compound & symmetry & theory & result & experiment \\
\hline
ilmenite-type MgSnO3 & R-3 & DFT (r2SCAN) & formation energy -2.31 eV per atom & - \\
thallium monotelluride & P$\bar{3}$m1, trigonal & r2SCAN+rVV10 & density 7.52 g/cm³; energy above competing phases 156 meV/atom; cohesive energy 2.55 eV/atom; states at Fermi level 0.11 per eV per atom & TlTe (tetragonal, I4/mcm): density 8.42 g/cm³ \\
BiHg$_{2}$F$_{5}$ & Cm, monoclinic & DFT (r2SCAN) & density 8.26 g/cm³; cohesive energy 2.85 eV/atom & - \\
Sc$_{2}$RuZn$_{3}$ & R$\bar{3}$m, rhombohedral & DFT (r2SCAN) & volume 16.2 Å³ per atom & - \\
BaSrNi2O6 & P-6m2 & r2SCAN+U+rVV10 & calculated least direct gap 1.96 eV & - \\
AlB2-type titanium diboride & - & DFT (r2SCAN) & phonon-limited resistivity at 300 K along the best direction 6.21 μΩ cm; ratio of the highest to the lowest resistivity by direction 1.28; phonon-limited resistivity at 77 K by Ziman's formula in r2SCAN 0.18 μΩ cm; rise of the phonon-limited resistivity with temperature at 300 K in r2SCAN 0.55 % per K; Drude lifetime of the electrons at 300 K in r2SCAN 51.6 fs; plasma energy in r2SCAN 3.76 eV & - \\
Rb2SnGeO3 & R3m & the Wannier-Mott model (on r2SCAN's masses and permittivity) & radius of the exciton by the Wannier-Mott model 14.1 Å; binding energy of the exciton by the Wannier-Mott model 0.120 eV & - \\
NaAlSe$_{2}$ & I4/mcm, tetragonal & DFT (r2SCAN) & least direct gap in r2SCAN, from whose bands the model starts 3.66 eV & - \\
Be₂PtRu & Fm3̄m, #225 & DFT (PBEsol) & ratio of the highest to the lowest resistivity by direction 1.00; phonon-limited resistivity at 300 K along the best direction 8.38 μΩ cm; resistivity at 300 K of a square wire 8 nm wide 14.3 μΩ cm & - \\
CsMgSb & P6$_{3}$/mmc, hexagonal & r2SCAN, of the electrons alone, at long wavelengths & birefringence 0.492; refractive index 2.559 & - \\
Ti$_{2}$MoAl & Fm$\bar{3}$m, cubic & PBEsol, Reuss's bound at 300 K & Reuss bulk modulus at 300 K by PBEsol 156 GPa & - \\
MgHgCd & Pnma, orthorhombic & DFT (r2SCAN) & width of the hyperbolic range of photon energy 0.00 eV; chroma C* 0.00; lightness L* 93; redness a* 0.00; yellowness b* 0.00; least plasma energy over polarisations 7.21 eV & - \\